Calculated properties

[r²SCAN] amorphous InGaZnO4 (cooled at 270 K/ps), O atom (bonded to 1 In, 2 Ga and 1 Zn; 2.65 Å from the defect) at interstitial H (charge -1; as H on metal; nearest metals Zn at 1.7 Å, Zn at 1.7 Å, Zn at 2.4 Å, Zn at 2.5 Å and Zn at 3.0 Å) (remark: not checked against measurements; a learned potential made the glass; usually not the lowest form at this charge; without the cell's charged background, about 0.2 eV higher per unit of positive charge; with the core hole its sign may differ): initial-state O 1s core-level shift (CLS) from the mean O binding energy in the defect-free film = 0.08 eV, O 1s BE shift (initial state only, same atom, defective minus pristine) = -0.25 eV
[rev-vdW-DF2] 2-atom Ru cluster on β-Si3N4(0001) with 6.0 Si-H and 6.0 NH per nm², most stable isomer identified, with any surface reaction (remark: the same calculation in r2SCAN+rVV10 missed its lab check; it reacts with the surface, and a lower structure may well be missing): binding energy per atom relative to isolated adatoms (positive = bound) = 1.34 eV, E/atom above the bulk metal = 3.07 eV, E_bind per atom, free-atom reference (positive = stable) = 4.09 eV